First-principles data

## Cd₂SeTe (P3m1, No. 156), Bi(Te) defect, 1 of 9 replaced
PBEsol results
remark: doubtful
total spin magnetic moment of the cell: 0.484 μB
largest atomic spin magnetic moment: 0.080 μB

## ilmenite-type KSbO₃, Ge(Sb) defect, 1 of 8 replaced
PBE results
total spin magnetic moment of the cell: 1 μB
largest atomic spin magnetic moment: 0.137 μB

## Ti₂N₂ClBr (R3m, No. 160), v(Ti)[0] defect (site 2 of 2), 24-site supercell
PBE+D3(BJ) results
remark: doubtful
total spin magnetic moment of the cell: 0.248 μB
largest atomic spin magnetic moment: 0.033 μB

## Pb2AlNbO6 (P4/mmm), F substituting for O (next to 2 Al), 16.7% F
PBE results
remark: doubtful
total spin magnetic moment of the cell: 0.004 μB
largest atomic spin magnetic moment: 0.002 μB

## Al₅P₃Sb₂ (I4̄m2, No. 119), Zn(Al) defect (site 2 of 3), with 4% zinc
PBEsol results
remark: doubtful
total spin magnetic moment of the cell: 0.363 μB
largest atomic spin magnetic moment: 0.015 μB

## Na6Cl5Br (C2/m), neutral Na vacancy (next to 1 Br and 5 Cl), 36-atom cell
PBE+D4 results
total spin magnetic moment of the cell: 1 μB
largest atomic spin magnetic moment: 0.299 μB

## beta-Si3N4 (P63/m), O substituting for N (site 1 of 2), 1 in 16
PBE+D3(BJ) results
remark: doubtful
total spin magnetic moment of the cell: 0.001 μB
largest atomic spin magnetic moment: 0.000 μB

## spinel CdGa2O4 (Fd-3m), neutral Cd vacancy, 28-atom cell
PBE+D3(BJ) results
total spin magnetic moment of the cell: 2 μB
largest atomic spin magnetic moment: 0.276 μB